First-principles data

v2-sregTM run on SrMg3La2 in P4/mmm, (110) surface, 8.4 Å film (remark: doubtful) finished: density of states within about 0.2 eV of the Fermi level = 1.201 states/eV per atom
HISS run on Sc4AgCu in P4/mmm, (1 1 0) facet, 9.1 Å thin film finished: density of states within about 0.2 eV of the Fermi level = 0.532 states/eV per atom, spin polarisation near the Fermi level = -1.24 %, largest spin moment on one atom = 0.248 μB
PBEsol run on Zr2TaFe in P4mm finished: density of states within about 0.2 eV of the Fermi level = 1.004 states/eV per atom, mean Fermi velocity = 2.822 10⁵ m/s, spin polarisation near the Fermi level = 3.19 %, shear modulus (Hill average) = 45.60 GPa, Young's modulus (Hill average) = 123.3 GPa, elastic constant C11 = 230.4 GPa
PBEsol run on CaTi2N3 in Immm finished: density of states within about 0.2 eV of the Fermi level = 0.366 states/eV per atom
PBEsol run on LaAu3As2 in P-1, (1 0 0) facet, 8.4 Å thin film finished: density of states within about 0.2 eV of the Fermi level = 0.237 states/eV per atom
LDA run on AgCu6 in Immm, (1 1 0) facet, 10.5 Å thin film finished: density of states within about 0.2 eV of the Fermi level = 0.326 states/eV per atom
r2SCAN run on CaPd2Sn in P63/mmc finished: density of states within about 0.2 eV of the Fermi level = 0.536 states/eV per atom
SOGGA run on Nb4Pt in C2/m, (100) surface, 13.2 Å film finished: density of states within about 0.2 eV of the Fermi level = 1.069 states/eV per atom
HSE06 run on Au2SnBi2 in P2_1/m finished: density of states within about 0.2 eV of the Fermi level = 0.332 states/eV per atom
PBEsol run on LaY4Se5 in R-3m, (11-20) surface, 4.0 Å film finished: density of states within about 0.2 eV of the Fermi level = 0.947 states/eV per atom
HSEsol run on Pt2CuIn4 in R-3m, (10-11) surface, 7.4 Å film finished: density of states within about 0.2 eV of the Fermi level = 0.348 states/eV per atom
r2SCAN run on Ti4AuZn in P4/mmm finished: density of states within about 0.2 eV of the Fermi level = 0.619 states/eV per atom
r2SCAN run on NbV6Mo2, (001)-cut slab, around 9 Å in thickness, indices relative to the ordered structure's axes finished: density of states within about 0.2 eV of the Fermi level = 1.296 states/eV per atom
r2SCAN run on BaRh2Zn in R-3m, (11-20) facet, 11.1 Å thin film finished: density of states within about 0.2 eV of the Fermi level = 0.848 states/eV per atom
AM05 run on Au6CuIn2 in P4_2/mnm, (0 0 1) facet, 8.0 Å thin film finished: density of states within about 0.2 eV of the Fermi level = 0.382 states/eV per atom
r2SCAN+SOC run on IrAl2 in P-62m, (10-10) facet, 18.4 Å thin film finished: density of states within about 0.2 eV of the Fermi level = 0.317 states/eV per atom
LDA run on BaZn2Si2 in I4/mmm finished: density of states within about 0.2 eV of the Fermi level = 0.197 states/eV per atom
PBEsol run on Hf3Si, (100) film, about 11 Å thick, with Ti for the outermost Hf finished: density of states within about 0.2 eV of the Fermi level = 0.955 states/eV per atom, spin polarisation near the Fermi level = 4.64 %, largest spin moment on one atom = 0.543 μB
HSE06 run on RhNiP in P-62m finished: density of states within about 0.2 eV of the Fermi level = 0.289 states/eV per atom
mTASK run on YAgCuIn in F-43m, (1 1 0) facet, 9.5 Å thin film finished: density of states within about 0.2 eV of the Fermi level = 0.433 states/eV per atom
r2SCAN run on Ti2CoIn in C2/m, (1 0 0) facet, 12.3 Å thin film finished: density of states within about 0.2 eV of the Fermi level = 0.817 states/eV per atom
rev-vdW-DF2 run on Sc6Ag5Sn in Immm, (001) surface, 7.2 Å film finished: density of states within about 0.2 eV of the Fermi level = 1.219 states/eV per atom
PBEsol run on MgTi2Ir2 in P4/mbm finished: density of states within about 0.2 eV of the Fermi level = 0.699 states/eV per atom, shear modulus (Hill average) = 54.82 GPa, Young's modulus (Hill average) = 149.0 GPa, elastic constant C11 = 237.4 GPa, elastic constant C12 = 165.3 GPa, elastic constant C13 = 107.3 GPa
vdW-DF-cx run on CaScSe2 in P4/nmm, (1 0 0) facet, 4.0 Å thin film finished: density of states within about 0.2 eV of the Fermi level = 0.591 states/eV per atom